DFT results

DFT (LDA) gives Ga at the Ni position (GaNi) in cubic NiTi2 (Fd-3m, no. 227) (substitution level 1/8) a mean density of states in a window of roughly ±0.4 eV centred on E_F of 1.452 states/eV per atom.
hybrid DFT (HSE06) predicts that triclinic ScZn2Mg10 (P-1, no. 2) (two solute atoms far from each other) has a mean density of states in a window of roughly ±0.4 eV centred on E_F of 0.336 states/eV per atom.
DFT-PBEsol predicts that neutral Au on the Pd site (AuPd) in orthorhombic AuPdRhZr (Pmmm, no. 47) (32-site supercell) (remark: doubtful: the average over energy may be far from the value at the Fermi level itself, and can even change the other way) has a mean density of states in a window of roughly ±0.4 eV centred on E_F of 0.601 states/eV per atom.
vdW-DF-cx gives cubic Ni4CrZr (F-43m, no. 216) (remark: not the ground state) a mean density of states in a window of roughly ±0.4 eV centred on E_F of 1.036 states/eV per atom, a spin polarization near the Fermi level of 12.10 % and a highest spin magnetic moment among all atomic sites of 3.164 μ_B.
GAM predicts that P substituting for O in corundum-type V2O3 (R-3c) (1 in 24) (remark: doubtful: the result may owe much to the strain of another method's geometry) has a mean density of states in a window of roughly ±0.4 eV centred on E_F of 0.677 states/eV per atom.
r2SCAN+rVV10 gives tetragonal GaPd14Cr (P4/mmm, no. 123) a mean density of states in a window of roughly ±0.4 eV centred on E_F of 1.167 states/eV per atom, a spin polarization near the Fermi level of 21.13 % and a highest spin magnetic moment among all atomic sites of 3.360 μ_B.
DFT (LDA) gives tetragonal SnIn3Sc12 (P4/mmm, no. 123) (remark: doubtful: the average over energy may be far from the value at the Fermi level itself, and can even change the other way) a mean density of states in a window of roughly ±0.4 eV centred on E_F of 1.504 states/eV per atom.
hybrid DFT (HSE06) predicts that W at the Ti position (WTi) (site 2 of 3) in monoclinic ordered Zr0.5Ti0.5N (C2, no. 5) (substitution level 1/8) has a mean density of states in a window of roughly ±0.4 eV centred on E_F of 0.305 states/eV per atom.